DFT results

Calculations on SO2 adsorbed on bare Mo(110) (coverage 0.89 per nm², reacted: split into 2 × O (on Mo) and S (on Mo), 2 S-O bonds opened) with rev-vdW-DF2 (remark: the same calculation in r2SCAN+rVV10 missed its lab check; other products may be lower) yield an E_ads for reactive adsorption from the gas phase (negative if exothermic) of -8.54 eV.
Calculations on SF4 on a Si(100)-(2×1) slab whose dimers each hold one OH and one H, with all OH on the same side of the row (coverage 0.85 per nm², reacted: split into SF2 (unbound) and 2 × F (on Si), 2 S-F bonds opened) with rev-vdW-DF2//r2SCAN+rVV10 (remark: not checked against measurements; other products may be lower) yield an E_ads for reactive adsorption from the gas phase (negative if exothermic) of -2.18 eV.
With ωB97M-V//r2SCAN+rVV10, we obtain for MoF6 on non-crystalline SiO2 with 2.1 O–SiMe3 and 2.1 OH per nm² (coverage 0.69 per nm², reacted: split into MoCH3F5 (with CH3 from the surface, unbound) and F (on Si), 1 Mo-F bond opened) (remark: not checked against measurements; one small patch, and a learned potential made the glass; the surface is metastable, as it has a lower form; other products may be lower) an E_ads for reactive adsorption from the gas phase (negative if exothermic) of -1.18 eV.
Calculations on XeF2 adsorbed on bare Ti(0001) (coverage 0.84 per nm², reacted: split into Xe (unbound) and 2 × F (on Ti), 2 Xe-F bonds opened) with vdW-DF2 (remark: the same calculation in r2SCAN+rVV10 missed its lab check) yield an E_ads for reactive adsorption from the gas phase (negative if exothermic) of -9.86 eV.
With vdW-DF2, we obtain for SiH2I2 on a (2×2)-O overlayer at hcp hollows on Ru(0001), θ_O = 1/4 ML (coverage 0.99 per nm², reacted: split into SiHI (on O and Ru), H (on Ru) and I (on Ru), 1 Si-H and 1 I-Si bonds opened) (remark: not checked against measurements; other products may be lower) an E_ads for reactive adsorption from the gas phase (negative if exothermic) of -2.21 eV.
Calculations on SiH(NMe2)3 adsorbed on bare CoSi2(111), ending in a Si-Co-Si trilayer (coverage 0.91 per nm², reacted: split into SiC6H18N3 (on Co and Si) and H (on Co), 1 Si-H bond opened) with r2SCAN+rVV10 (remark: not checked against measurements; other products may be lower) yield an E_ads for reactive adsorption from the gas phase (negative if exothermic) of -2.75 eV.
Calculations on Si2H6 adsorbed on bare W(110) (coverage 0.88 per nm², reacted: split into 2 × SiH3 (on W), 1 Si-Si bond opened) with RPBE (remark: the same calculation in r2SCAN+rVV10 missed its lab check; other products may be lower) yield an E_ads for reactive adsorption from the gas phase (negative if exothermic) of -4.08 eV.
Calculations on ZrCp(NMe2)3 adsorbed on hydroxylated anatase TiO2(001), with 4.7 terminal OH per nm² (coverage 0.78 per nm², reacted: ZrC11H24N3 (with H from the surface, on O)) with HSE06-D3//r2SCAN+rVV10 (remark: not checked against measurements; the real surface's reconstruction is left out; other products may be lower) yield an E_ads for reactive adsorption from the gas phase (negative if exothermic) of -2.20 eV.
With RPBE-D3//r2SCAN+rVV10, we obtain for SiF4 adsorbed on fluorinated monoclinic HfO2(001) with 7.6 bridging F per nm² (coverage 0.95 per nm², reacted: split into SiF3 (on Hf and O) and F (on Hf), 1 Si-F bond opened) (remark: not checked against measurements; one of several forms of this termination; the surface is metastable, as it has a lower form; other products may be lower) an E_ads for reactive adsorption from the gas phase (negative if exothermic) of -0.92 eV.
Calculations on CO2 on NH-terminated TiN(111), with 1 ML NH in the next-layer N sites (coverage 1.08 per nm², reacted: CHNO2 (with NH from the surface, on Ti)) with rev-vdW-DF2 (remark: not checked against measurements; an idealized termination; other products may be lower) yield an E_ads for reactive adsorption from the gas phase (negative if exothermic) of -0.36 eV.
With vdW-DF2, we obtain for SiMeCl3 adsorbed on bare Rh(111) (coverage 1.01 per nm², reacted: split into SiCH3Cl2 (on Rh) and Cl (on Rh), 1 Si-Cl bond opened) (remark: the same calculation in r2SCAN+rVV10 missed its lab check; other products may be lower) an E_ads for reactive adsorption from the gas phase (negative if exothermic) of -1.40 eV.
With RPBE-D3//r2SCAN+rVV10, we obtain for SiH2I2 adsorbed on amorphous InGaZnO4 with 6.9 OH per nm² (coverage 0.86 per nm², reacted: split into SiH2 (on O), I (on Zn) and I (on In), 2 I-Si bonds opened) (remark: not checked against measurements; one small patch, and a learned potential made the glass; the surface is metastable, as it has a lower form; other products may be lower) an E_ads for reactive adsorption from the gas phase (negative if exothermic) of -3.37 eV.